First-principles data

r2SCAN+rVV10 gives SiO2(101)-supported Mo_4 (α-cristobalite phase, 2.4 –OSiMe3 and 2.4 –OH per nm² of surface) (remark: this method missed its lab check; reactions weren't searched for, so a lower one may exist) an energy difference E(surface bonds broken) − E(lowest intact form) of -0.68 eV. r2SCAN+rVV10 predicts that a 6-atom Au cluster on Ru(0001), with a full layer of H in fcc hollows (remark: this method missed its lab check; reactions weren't searched for, so a lower one may exist) has an energy difference E(surface bonds broken) − E(lowest intact form) of -0.53 eV. r2SCAN+rVV10 predicts that W_6/F-TiN(111) (full F layer on the next N sites) (remark: an idealized termination; this method missed its lab check; reactions weren't searched for, so a lower one may exist) has an energy difference E(surface bonds broken) − E(lowest intact form) of -6.31 eV. r2SCAN+rVV10 gives Zn6 supported on H-capped Si(111), with a single H atom per top-layer Si atom (remark: this method missed its lab check; reactions weren't searched for, so a lower one may exist) an energy difference E(surface bonds broken) − E(lowest intact form) of -1.01 eV.